Computed values

Compound  Space group  Functional  Result
MnP-type MoAs  Pnma  DFT-r2SCAN  relative spread of the superconducting gap over the Fermi surface (r2SCAN, with any SOC correction) 58 %; clean-limit λ$_L$ (r2SCAN, SOC-corrected where applicable) 79 nm; ξ$_{clean}$ (r²SCAN, incl. spin-orbit coupling correction, if any) 241 nm; electron–phonon coupling constant times mean square phonon energy (r2SCAN, including any spin–orbit correction) 207 meV²; logarithmic average phonon frequency ω$_{log}$ in r2SCAN, including any spin-orbit correction 17.7 meV
Ti$_2$GeN  P6$_3$/mmc  DFT-r2SCAN  relative spread of the superconducting gap over the Fermi surface (r2SCAN, with any SOC correction) 81 %; London penetration depth λ$_L$ in the clean limit 46 nm; ξ$_{clean}$ (r²SCAN, incl. spin-orbit coupling correction, if any) 382 nm; electron–phonon coupling constant times mean square phonon energy (r2SCAN, including any spin–orbit correction) 629 meV²; logarithmic average phonon frequency ω$_{log}$ in r2SCAN, including any spin-orbit correction 27.6 meV
Nb5Ga  Cmmm  DFT-r2SCAN  relative spread of the superconducting gap over the Fermi surface (r2SCAN, with any SOC correction) 32 %; clean-limit λ$_L$ (r2SCAN, SOC-corrected where applicable) 57 nm; ξ$_{clean}$ (r²SCAN, incl. spin-orbit coupling correction, if any) 48 nm; electron–phonon coupling constant times mean square phonon energy (r2SCAN, including any spin–orbit correction) 262 meV²; logarithmic average phonon frequency ω$_{log}$ in r2SCAN, including any spin-orbit correction 15.6 meV
Ti6O2N  P-31m  DFT-r2SCAN  relative spread of the superconducting gap over the Fermi surface (r2SCAN, with any SOC correction) 32 %; clean-limit λ$_L$ (r2SCAN, SOC-corrected where applicable) 92 nm; ξ$_{clean}$ (r²SCAN, incl. spin-orbit coupling correction, if any) 29 nm; electron–phonon coupling constant times mean square phonon energy (r2SCAN, including any spin–orbit correction) 729 meV²; ω$_{ln}$ 27.9 meV
SrLaGa3  Cmcm  DFT-r2SCAN  relative spread of the superconducting gap over the Fermi surface (r2SCAN, with any SOC correction) 36 %; clean-limit λ$_L$ (r2SCAN, SOC-corrected where applicable) 91 nm; ξ$_{clean}$ (r²SCAN, incl. spin-orbit coupling correction, if any) 345 nm; λ$_{ep}$⟨(ħω)²⟩ 83.1 meV²; logarithmic average phonon frequency ω$_{log}$ in r2SCAN, including any spin-orbit correction 11.1 meV
ZnTi$_3$N$_2$  P6$_3$/mmc  DFT-r2SCAN  relative spread of the superconducting gap over the Fermi surface (r2SCAN, with any SOC correction) 269 %; London penetration depth λ$_L$ in the clean limit 90 nm; ξ$_{clean}$ (r²SCAN, incl. spin-orbit coupling correction, if any) 1061 nm; electron–phonon coupling constant times mean square phonon energy (r2SCAN, including any spin–orbit correction) 438 meV²; logarithmic average phonon frequency ω$_{log}$ in r2SCAN, including any spin-orbit correction 20.5 meV
AlTiN$_2$  R-3m  DFT-r2SCAN  relative spread of the superconducting gap over the Fermi surface (r2SCAN, with any SOC correction) 37 %; London penetration depth λ$_L$ in the clean limit 46 nm; ξ$_{clean}$ (r²SCAN, incl. spin-orbit coupling correction, if any) 215 nm; electron–phonon coupling constant times mean square phonon energy (r2SCAN, including any spin–orbit correction) 909 meV²; logarithmic average phonon frequency ω$_{log}$ in r2SCAN, including any spin-orbit correction 35.2 meV
VCrB$_2$  Amm2  DFT-r2SCAN  relative spread of the superconducting gap over the Fermi surface (r2SCAN, with any SOC correction) 57 %; London penetration depth λ$_L$ in the clean limit 48 nm; ξ$_{clean}$ (r²SCAN, incl. spin-orbit coupling correction, if any) 166 nm; electron–phonon coupling constant times mean square phonon energy (r2SCAN, including any spin–orbit correction) 1010 meV²; logarithmic average phonon frequency ω$_{log}$ in r2SCAN, including any spin-orbit correction 39.1 meV
Ti$_3$ON  R3c  DFT-r2SCAN  relative spread of the superconducting gap over the Fermi surface (r2SCAN, with any SOC correction) 15 %; clean-limit λ$_L$ (r2SCAN, SOC-corrected where applicable) 82 nm; ξ$_{clean}$ (r²SCAN, incl. spin-orbit coupling correction, if any) 28 nm; electron–phonon coupling constant times mean square phonon energy (r2SCAN, including any spin–orbit correction) 957 meV²; logarithmic average phonon frequency ω$_{log}$ in r2SCAN, including any spin-orbit correction 31.6 meV; superconducting thermodynamic critical field B$_c$ at T = 0 K 113 mT
Sc$_2$Ti$_2$N$_3$  C2/m  DFT-r2SCAN  relative spread of the superconducting gap over the Fermi surface (r2SCAN, with any SOC correction) 194 %; clean-limit λ$_L$ (r2SCAN, SOC-corrected where applicable) 86 nm; ξ$_{clean}$ (r²SCAN, incl. spin-orbit coupling correction, if any) 1769 nm; electron–phonon coupling constant times mean square phonon energy (r2SCAN, including any spin–orbit correction) 712 meV²; logarithmic average phonon frequency ω$_{log}$ in r2SCAN, including any spin-orbit correction 40.1 meV
TmZrN$_2$  R-3m  DFT-r2SCAN  relative spread of the superconducting gap over the Fermi surface (r2SCAN, with any SOC correction) 37 %; clean-limit λ$_L$ (r2SCAN, SOC-corrected where applicable) 38 nm; ξ$_{clean}$ (r²SCAN, incl. spin-orbit coupling correction, if any) 336 nm; electron–phonon coupling constant times mean square phonon energy (r2SCAN, including any spin–orbit correction) 966 meV²; ω$_{ln}$ 35.8 meV
LiRu$_2$Si  Fm-3m  DFT-r2SCAN  relative spread of the superconducting gap over the Fermi surface (r2SCAN, with any SOC correction) 46 %; clean-limit λ$_L$ (r2SCAN, SOC-corrected where applicable) 30 nm; ξ$_{clean}$ (r²SCAN, incl. spin-orbit coupling correction, if any) 80 nm; electron–phonon coupling constant times mean square phonon energy (r2SCAN, including any spin–orbit correction) 299 meV²; ω$_{ln}$ 15.5 meV